Calculated properties

crystal, symmetry, system, functional, calculated min. direct gap [eV]
GeSb2Te4, -, two-dimensional crystal, HSE06@PBE, 0.887
BaH2 (barium hydride), Fm-3m, -, HSE06@PBE, 3.094
ordered Hf0.25Zr0.5Ti0.25O2, Pmm2, at 12 GPa, LDA, 1.880
SSeZr, P3m1, -, optB88-vdW, 1.222
Na6O8SiW, P2, +1% biaxial strain in the (100) plane, LDA, 2.945
half-Heusler CoSbTi, -, -1% biaxial strain in the (111) plane, GW (G₀W₀@PBEsol), 2.148
ordered W0.5Mo0.5S0.25Se1.75, P3m1, "-2.4% biaxial strain in the (0001) plane, other dimensions held", PBE0@PBE, 2.476
PbCdTe2 (lead cadmium telluride), P3m1, at 1 GPa, mBJ, 1.853